DFT results

With HSE06@PBE, we obtain for a (0001)-oriented surface of GaP in R-3m (t_film = 6.3 Å) an electron affinity of 2.7 eV. When GaP (cubic, F-43m) is measured, the electron affinity is 3.8 eV.
Calculations on a sheet of Hf2ZrS6 in C2/m (1 layer) with DFT (PBE) yield an electron affinity of 5.4 eV.
Calculations on the (100) surface of In4GaP2As3 in Imm2 (4.2 Å film) with PBE+D3 yield an electron affinity of 3.9 eV.
Calculations on the (0001) surface of β-Si3N4 in P63/m (5.9 Å film) with WC yield an electron affinity of 3.9 eV. Experiment gives Si3N4 (amorphous) an electron affinity of 2 eV.
Calculations on a sheet of GeSb2Se4 in R3m (1 layer) with rev-vdW-DF2 (remark: doubtful) yield an electron affinity of 5.7 eV.
Calculations on a (10-11)-oriented surface of TiO2 in P3_221 (t_film = 3.9 Å) with hybrid DFT (HSE06) yield an electron affinity of 4.3 eV. As measured, TiO2 (phase not stated) has an electron affinity of 4.2 eV (approximate, solar cell photoanode).
Calculations on a (11-20)-oriented surface of AlBNP in P3m1 (t_film = 11.1 Å) with DFT (r2SCAN) yield an electron affinity of 3.2 eV.
With PBE+D3, we obtain for a (100)-oriented surface of BiSrBa in Imm2 (t_film = 5.1 Å) an electron affinity of 0.3 eV.
Calculations on a sheet of GeSb2SeTe3 with DFT (PBEsol) (remark: doubtful) yield an electron affinity of 4.8 eV.
Calculations on the (11-20) surface of NaNbO3 in R3c (5.4 Å film) with DFT (PBE) yield an electron affinity of 2.1 eV.
With HSE06@PBE, we obtain for a 2D slab of ZrHf2Se6 in C2/m (1-layer-thick film) an electron affinity of 4.7 eV.
Calculations on a (110)-oriented surface of SnKCsCl6 in F-43m (t_film = 14.9 Å) with DFT (PBE) yield an electron affinity of 4.7 eV.
Calculations on a (100)-oriented surface of rutile GeO2 in P4_2/mnm (t_film = 11.1 Å) with DFT (PBEsol) yield an electron affinity of 6.4 eV.
With PBE+D3(BJ), we obtain for a 2D slab of 3R-MoSe2 (1-layer-thick film) an electron affinity of 3.7 eV.
With LAK, we obtain for a 2D slab of InTe in R3m (3 ML) (remark: doubtful) an electron affinity of 3.8 eV.
Calculations on a (010)-oriented surface of Ga3PAsSb in Cm (t_film = 8.1 Å) with PBE0@PBE yield an electron affinity of 3.4 eV.